Computed values

r2SCAN+D3(BJ) predicts that C$_8$H$_{18}$As$_2$O$_4$ (C2/m) (under 2 GPa pressure) (remark: doubtful) has an electron band mass of 3.02 mₑ.